DFT results

Compound	Symmetry	Theory	Remark	Result
Hf5TaCo6	Immm	DFT (r2SCAN)	-	mean Bader charge (Hf) 1.38 e; mean Bader charge (Ta) 0.75 e; mean Bader charge (Co) -1.27 e
Zr3Ni2PtAl3	P-62m	DFT (r2SCAN)	-	nearest neighbours (Ni–Al) 2.52 Å; nearest neighbours (Pt–Al) 2.58 Å; nearest neighbours (Zr–Ni) 2.78 Å
DyErAg2Te4	Cmm2	r2SCAN+rVV10 shifted to the HSE06 gap	4f levels left out	calculated onset above band gap 0.51 eV; onset of direct absorption at 10 per μm 2.54 eV; direct absorption at 589 nm 2.8 per μm; efficiency of an ideal solar cell 0.5 μm thick by direct absorption 19.4 %
NiCu5Al2	Pbam	DFT (r2SCAN)	-	reflectance (450 nm) 49 %; reflectance (550 nm) 56 %; reflectance (633 nm) 67 %; reflectance (650 nm) 69 %